| formula | space group | functional | result |
|---|---|---|---|
| La15Y4Sc | P4/mmm | DFT-r2SCAN | d ln μ/d ln V of the magnetic moment μ 2.21; B 25.6 GPa |
| VWMo<sub>14</sub> | Cmmm | DFT-r2SCAN | ⟨V<sub>Bader</sub>⟩(V) 10.7 Å3; ⟨V<sub>Bader</sub>⟩(W) 17.1 Å3; ⟨V<sub>Bader</sub>⟩(Mo) 15.7 Å3 |
| Ni(N<sub>2</sub>H<sub>4</sub>)<sub>3</sub>(NO<sub>3</sub>)<sub>2</sub> | P-3c1 | DFT-HSE06 | calculated band gap 4.39 eV |
| Mg<sub>2</sub>Rh<sub>2</sub>In | Immm | DFT-r2SCAN | Rh 4d orbital occupancy per atom 8.7; band center ε_4d − E<sub>F</sub> of occupied Rh states -1.99 eV; In 5s orbital occupancy per atom 1.3; band center ε_5s − E<sub>F</sub> of occupied In states -6.01 eV; In 5p orbital occupancy per atom 2.5; band center ε_5p − E<sub>F</sub> of occupied In states -3.17 eV |
| In<sub>2</sub>Se<sub>5</sub> | C2/c | r²SCAN+rVV10 | electron effective mass 0.42 mₑ |
| Ba<sub>2</sub>Pt<sub>4</sub>Ge<sub>3</sub>As | P-4m2 | DFT-r2SCAN | optical reflectivity R at 450 nm 39 %; optical reflectivity R at 550 nm 56 %; optical reflectivity R at 633 nm 59 %; optical reflectivity R at 650 nm 60 % |
| Fr<sub>2</sub>KAmF<sub>6</sub> | Fm-3m | DFT-r2SCAN | EFG tensor eigenvalue V<sub>zz</sub> for Fr 0.13 ×10²¹ V/m²; EFG asymmetry parameter η at the Fr site 0.00; EFG tensor eigenvalue V<sub>zz</sub> for K -0.44 ×10²¹ V/m²; EFG asymmetry parameter η at the K site 0.00; K quadrupolar coupling constant C<sub>Q</sub> (absolute value) 0.639 MHz; highest zero-field quadrupole resonance frequency of the K nuclei 0.320 MHz |
| ErAuSn | P63mc | DFT-r2SCAN | Im ε<sub>inter</sub> at ħω = 3 eV 16; Im ε<sub>inter</sub> at ħω = 5 eV 7.6 |
| AgTeCl<sub>5</sub> | Cc | r²SCAN+rVV10 | mean energy of the filled chlorine 3p states measured from the valence band edge -2.44 eV |
| LaRh<sub>2</sub>Cu<sub>2</sub>B | Cmm2 | DFT-r2SCAN | ρλ product along the least favorable axis 31.0 ×10⁻¹⁶ Ω m² |
| Pd<sub>4</sub>Ga | Fdd2 | DFT-r2SCAN | ħω_p (intraband, unscreened) 3.94 eV; plasmonic quality factor −ε<sub>1</sub>/ε<sub>2</sub> at 633 nm 0.31; solar-weighted absorptance of an optically thick sample 36 %; visible transmittance T<sub>vis</sub> at a film thickness of 10 nm 22 %; hyperbolic bandwidth 0.00 eV; average imaginary part of the interband relative permittivity (800–2500 nm) 46 |
| Ba<sub>3</sub>CrSb<sub>2</sub>O<sub>9</sub> | P-3m1 | r²SCAN+U | free-carrier plasma frequency 1.92 eV; rms band velocity at the Fermi level 5.12 ×10⁵ m/s; interconnect figure of merit ρλ 70.6 ×10⁻¹⁶ Ω m²; lowest free-carrier plasma energy 1.84 eV; highest plasma frequency ω<sub>p</sub> in any direction 1.97 eV; resistivity–mean free path product along the best axis 65.0 ×10⁻¹⁶ Ω m² |
| YSbTe | P4/nmm | DFT-HSE06 | calculated band gap 0.00 eV |
| KTP-type potassium germanyl phosphate | - | DFT-r2SCAN | electron density-of-states effective mass 0.48 mₑ; effective conduction band density of states (300 K) 8.4e+18 cm^-3; energy difference between the first and second conduction bands 0.63 eV; effective mass of holes 5.9 mₑ; m<sub>dh</sub>* 9.9 mₑ; valence band effective density of states N<sub>v</sub> at 300 K 7.8e+20 cm^-3 |
| Ag<sub>2</sub>CoV<sub>2</sub>S<sub>6</sub> | C2/m | DFT-r2SCAN | T<sub>ord</sub> (mean field) 520 K; T<sub>CW</sub> 516 K |
| Ni<sub>9</sub>GaAs<sub>2</sub> | P4/mmm | DFT-r2SCAN | ρλ product along the least favorable axis 30.9 ×10⁻¹⁶ Ω m² |